According to DFT-HSE06, the (100) surface of tetragonal Cu3In (I4/mmm) (d_slab = 5.7 Å) (remark: doubtful) has a density of electronic states g(E) within roughly 0.2 eV on either side of the Fermi level of 0.278 states/eV per atom.
According to DFT-PBEsol, a neutral He interstitial in La6AsP2Se3 (C2/m) (36-atom cell) has a density of electronic states g(E) within roughly 0.4 eV on either side of the Fermi level of 0.387 states/eV per atom.
At the DFT-HSE06 level, nickel at the aluminum position (site 1 of 2) in monoclinic SrAl4O7 (C2/c) (substituted fraction x = 1/8) shows a unit-cell parameter a of 13.16 angstrom, a unit-cell parameter b of 9.066 angstrom, a cell length c of 5.552 angstrom, a doped-site bond distance d_avg, averaged over the 4 nearest neighbours of 1.848 angstrom and a relative change in volume per atom of 0.933 %.
According to HISS+SOC, Ca4Pt2Pd (R-3m) has a density of electronic states g(E) within roughly 0.4 eV on either side of the Fermi level of 0.281 states/eV per atom.
At the DFT-HSE06 level, monoclinic ZrTaTiWC4 (Cm) shows a calculated bandgap of 0.00 eV.
At the vdW-DF-cx level, calcium at the strontium position (8-fold site) in tetragonal Sr3Mg4La (P4/mmm) (substituted fraction x = 1/12) shows a density of electronic states g(E) within roughly 0.4 eV on either side of the Fermi level of 0.908 states/eV per atom.
According to DFT-r2SCAN, iridium at the mercury position in stannite-type Cu2HgSiTe4 (substituted fraction x = 1/5) has a unit-cell parameter a of 6.131 angstrom, a cell length c of 11.71 angstrom, a doped-site bond distance d_avg, averaged over the 4 nearest neighbours of 2.569 angstrom and a relative change in volume per atom of -1.704 %.
According to r2SCAN+SOC, monoclinic GaAl7P4As4 (Cm) (remark: doubtful: it includes the strain energy of another functional's geometry) has a formation enthalpy of -0.66 eV atom⁻¹.